First-principles data

We ran ωB97X-D3(BJ) on the gas-phase formation of SiH(CH$_{3}$)$_{2}$(OCH$_{3}$) and CH$_{4}$ from SiH(CH$_{3}$)$_{3}$ and CH$_{3}$OH by protonolysis and found that its ΔS$_{rxn}$ at 298 K and 1 bar is -8.1 J/(mol K) and its zero-point energy correction to the reaction enthalpy is -2.1 kJ/mol.
When the gas-phase insertion pathway from WF$_{6}$ + SiF$_{2}$ to W(SiF$_{3}$)F$_{5}$ is calculated with ωB97X-D3(BJ), the ΔS$_{rxn}$ at 298 K and 1 bar is -138.0 J/(mol K) and the zero-point energy correction to the reaction enthalpy is 7.1 kJ/mol.
We ran ωB97X-D3(BJ) on the gas-phase reaction HfCp2Cl2 + cyclo[CH2SiH2CH2SiH2] → Hf(CH2SiH2CH2SiH2Cl)Cp2Cl (second reactant: a molecular model of a carbosilane ring of two Si; surface modeled: a low-k organosilicate) and found that its ΔS$_{rxn}$ at 298 K and 1 bar is -174.5 J/(mol K) and its zero-point energy correction to the reaction enthalpy is 5.9 kJ/mol.
When the homogeneous gas-phase conversion of TiI4 to Ti(N(CH3)2)I3 by ligand exchange with Al(N(CH3)2)3 releasing Al(N(CH3)2)2I is calculated with ωB97X-D3(BJ), the ΔS$_{rxn}$ at 298 K and 1 bar is 39.6 J/(mol K) and the zero-point energy correction to the reaction enthalpy is 0.7 kJ/mol.
We ran ωB97X-D3(BJ) on the gas-phase conversion of RuCl4 to Ru(SiH3)Cl3 via silylation by SiH4 with release of HCl (remark: a ground state's spin is unsure; a species has a lower, rearranged form) and found that its ΔS$_{rxn}$ at 298 K and 1 bar is 28.9 J/(mol K) and its zero-point energy correction to the reaction enthalpy is -0.1 kJ/mol.
We ran ωB97X-D3(BJ) on the vapor-phase conversion of MoOCl$_{4}$ and SiH(CH$_{3}$)$_{3}$ into MoH(O)Cl$_{3}$ and SiCl(CH$_{3}$)$_{3}$ by exchange of ligands and found that its ΔS$_{rxn}$ at 298 K and 1 bar is 16.5 J/(mol K) and its zero-point energy correction to the reaction enthalpy is 0.8 kJ/mol.
We ran ωB97X-D3(BJ) on the gas-phase protolysis Ga(CH3)3 + HCl → Ga(CH3)2Cl + CH4 and found that its ΔS$_{rxn}$ at 298 K and 1 bar is -6.7 J/(mol K) and its zero-point energy correction to the reaction enthalpy is 11.3 kJ/mol.
When the vapor-phase conversion of SiH$_{2}$I$_{2}$ and BH$_{3}$ into SiH$_{3}$I and BH$_{2}$I by exchange of ligands is calculated with ωB97X-D3(BJ), the ΔS$_{rxn}$ at 298 K and 1 bar is 11.4 J/(mol K) and the zero-point energy correction to the reaction enthalpy is 1.5 kJ/mol.
We ran ωB97X-D3(BJ) on the gas-phase conversion of NbI$_{5}$ to Nb(SiH$_{3}$)I$_{4}$ via silylation by Si$_{2}$H$_{6}$ with release of SiH$_{3}$I and found that its ΔS$_{rxn}$ at 298 K and 1 bar is 11.1 J/(mol K) and its zero-point energy correction to the reaction enthalpy is 3.6 kJ/mol.
When the gas-phase reaction C6H5NH2 + Si(NH2)4 → NH3 + Si(NH2)3(NHC6H5) (second reactant: a molecular model of an amino group; surface modeled: silicon nitride) is calculated with ωB97X-D3(BJ), the ΔS$_{rxn}$ at 298 K and 1 bar is -9.7 J/(mol K) and the zero-point energy correction to the reaction enthalpy is -4.2 kJ/mol.
When the gas-phase ligand exchange Nb(CH3O)5 + Al(CH3)3 → Nb(CH3O)4(CH3) + Al(CH3O)(CH3)2 is calculated with ωB97X-D3(BJ), the ΔS$_{rxn}$ at 298 K and 1 bar is 17.2 J/(mol K) and the zero-point energy correction to the reaction enthalpy is 2.7 kJ/mol.
We ran ωB97X-D3(BJ) on the gas-phase ligand exchange Pt(acac)2 + Al(CH3)3 → Pt(acac)(CH3) + Al(acac)(CH3)2 (acac: acetylacetonate) and found that its ΔS$_{rxn}$ at 298 K and 1 bar is 29.8 J/(mol K) and its zero-point energy correction to the reaction enthalpy is 1.3 kJ/mol.
We ran ωB97X-D3(BJ) on the gas-phase conversion of NbF$_{5}$ to Nb(SiH$_{3}$)F$_{4}$ via silylation by SiH$_{4}$ with release of HF and found that its ΔS$_{rxn}$ at 298 K and 1 bar is 24.9 J/(mol K) and its zero-point energy correction to the reaction enthalpy is 0.6 kJ/mol.
We ran ωB97X-D3(BJ) on the gas-phase reaction HF + Si(OSiH3)3 → H + SiF(OSiH3)3 (second reactant: a molecular model of an E′ centre, which is a threefold Si with an unpaired electron; surface modeled: silica) and found that its ΔS$_{rxn}$ at 298 K and 1 bar is -64.8 J/(mol K) and its zero-point energy correction to the reaction enthalpy is -12.4 kJ/mol.
We ran ωB97X-D3(BJ) on the gas-phase reaction CoCp(CO) + B(OH)(OSiH3)2 → CoH(OB(OSiH3)2)Cp(CO) (second reactant: a molecular model of boron's hydroxyl; surface modeled: silica) and found that its ΔS$_{rxn}$ at 298 K and 1 bar is -203.4 J/(mol K) and its zero-point energy correction to the reaction enthalpy is 1.1 kJ/mol.
We ran ωB97X-D3(BJ) on the gas-phase oxidative addition RhCp(CO) + HCl → RhHCpCl(CO) and found that its ΔS$_{rxn}$ at 298 K and 1 bar is -149.5 J/(mol K) and its zero-point energy correction to the reaction enthalpy is 13.1 kJ/mol.
We ran ωB97X-D3(BJ) on the gas-phase oxygen transfer Ru(C2H5)Cp(CO) + N2O → RuO(C2H5)Cp(CO) + N2 and found that its ΔS$_{rxn}$ at 298 K and 1 bar is 18.2 J/(mol K) and its zero-point energy correction to the reaction enthalpy is -6.0 kJ/mol.
We ran ωB97X-D3(BJ) on the gas-phase abstraction MoOCl4 + SiCl3 → MoOCl3 + SiCl4 and found that its ΔS$_{rxn}$ at 298 K and 1 bar is 7.4 J/(mol K) and its zero-point energy correction to the reaction enthalpy is 0.8 kJ/mol.
When the gas-phase oxidative addition Mo(CH2CHCH2)Cp(CO) + H2O → MoH(CH2CHCH2)Cp(OH)(CO) is calculated with ωB97X-D3(BJ), the ΔS$_{rxn}$ at 298 K and 1 bar is -166.3 J/(mol K) and the zero-point energy correction to the reaction enthalpy is 8.3 kJ/mol.
When the gas-phase reaction MoOF4 + SiCl(OSiH3)3 → Mo(OSi(OSiH3)3)ClF4 (second reactant: a molecular model of a chloride; surface modeled: silica) is calculated with ωB97X-D3(BJ), the ΔS$_{rxn}$ at 298 K and 1 bar is -197.1 J/(mol K) and the zero-point energy correction to the reaction enthalpy is 5.6 kJ/mol.
We ran ωB97X-D3(BJ) on the gas-phase oxidative addition Ru(Me-amd)2(CO) + NH3 → RuH(Me-amd)2(NH2)(CO) (Me-amd: N,N'-dimethylacetamidinate) (remark: a species has a lower, rearranged form) and found that its ΔS$_{rxn}$ at 298 K and 1 bar is -174.9 J/(mol K) and its zero-point energy correction to the reaction enthalpy is 6.9 kJ/mol.
When the gas-phase protolysis Mo(CH2CHCH2)Cp(CO)2 + HI → Mo(CH2CHCH2)I(CO)2 + CpH is calculated with ωB97X-D3(BJ), the ΔS$_{rxn}$ at 298 K and 1 bar is 46.1 J/(mol K) and the zero-point energy correction to the reaction enthalpy is 7.1 kJ/mol.
When the gas-phase ligand exchange Ir(EtCp)(cod) + Al(CH3)3 → Ir(CH3)(cod) + Al(EtCp)(CH3)2 (cod: 1,5-cyclooctadiene) is calculated with ωB97X-D3(BJ), the ΔS$_{rxn}$ at 298 K and 1 bar is 25.3 J/(mol K) and the zero-point energy correction to the reaction enthalpy is -0.6 kJ/mol.
We ran ωB97X-D3(BJ) on the gas-phase oxidative addition Ir(EtCp) + CH3OH → IrH(CH3O)(EtCp) and found that its ΔS$_{rxn}$ at 298 K and 1 bar is -186.4 J/(mol K) and its zero-point energy correction to the reaction enthalpy is 2.7 kJ/mol.
We ran ωB97X-D3(BJ) on the abstraction BCl$_{3}$(g) + SiCl$_{3}$(g) → BCl$_{2}$(g) + SiCl$_{4}$(g) and found that its ΔS$_{rxn}$ at 298 K and 1 bar is -7.8 J/(mol K) and its zero-point energy correction to the reaction enthalpy is -2.3 kJ/mol.
When the gas-phase formation of Ir(CH$_{3}$O)(CO)$_{3}$ and CH$_{3}$CHCH$_{2}$ from Ir(CH$_{2}$CHCH$_{2}$)(CO)$_{3}$ and CH$_{3}$OH by protonolysis is calculated with ωB97X-D3(BJ), the ΔS$_{rxn}$ at 298 K and 1 bar is 30.9 J/(mol K) and the zero-point energy correction to the reaction enthalpy is -3.0 kJ/mol.
We ran ωB97X-D3(BJ) on the abstraction Al(C$_{2}$H$_{5}$)$_{3}$(g) + OH(g) → Al(C$_{2}$H$_{4}$)(C$_{2}$H$_{5}$)$_{2}$(g) + H$_{2}$O(g) and found that its ΔS$_{rxn}$ at 298 K and 1 bar is 0.2 J/(mol K) and its zero-point energy correction to the reaction enthalpy is 1.6 kJ/mol.
We ran ωB97X-D3(BJ) on the gas-phase addition Ta((CH3)3CN)(N(CH3)2)3 + SiH4 → TaH(SiH3NC(CH3)3)(N(CH3)2)3 and found that its ΔS$_{rxn}$ at 298 K and 1 bar is -173.9 J/(mol K) and its zero-point energy correction to the reaction enthalpy is 14.7 kJ/mol.
We ran ωB97X-D3(BJ) on the gas-phase oxidative-addition pathway from W(CO)$_{5}$ + SiH$_{2}$Cl$_{2}$ to WH(SiHCl$_{2}$)(CO)$_{5}$ (remark: the bond is only partly broken in the product) and found that its ΔS$_{rxn}$ at 298 K and 1 bar is -166.5 J/(mol K) and its zero-point energy correction to the reaction enthalpy is 3.1 kJ/mol.
When the gas-phase oxidative addition Ru(C2H5)Cp(CO) + HCl → RuH(C2H5)CpCl(CO) is calculated with ωB97X-D3(BJ) (remark: a species has a lower, rearranged form), the ΔS$_{rxn}$ at 298 K and 1 bar is -146.3 J/(mol K) and the zero-point energy correction to the reaction enthalpy is 14.4 kJ/mol.
When the gas-phase reaction HfCpCl3 + Si(CH3)(OSiH3)3 → Hf(CH3)Cl3 + Si(OSiH3)3(cyclo[CHCHCHCHCH]) (second reactant: a molecular model of a methyl; surface modeled: a low-k organosilicate) is calculated with ωB97X-D3(BJ), the ΔS$_{rxn}$ at 298 K and 1 bar is 8.8 J/(mol K) and the zero-point energy correction to the reaction enthalpy is -8.7 kJ/mol.
When the gas-phase reaction Mo(CO)5 + cyclo[NHSiH2NHSiH2] → MoH(cyclo[NSiH2NHSiH2])(CO)5 (second reactant: a molecular model of a silazane ring of two Si; surface modeled: silicon nitride) is calculated with ωB97X-D3(BJ) (remark: a structure keeps a stray imaginary mode), the ΔS$_{rxn}$ at 298 K and 1 bar is -150.0 J/(mol K) and the zero-point energy correction to the reaction enthalpy is -7.9 kJ/mol.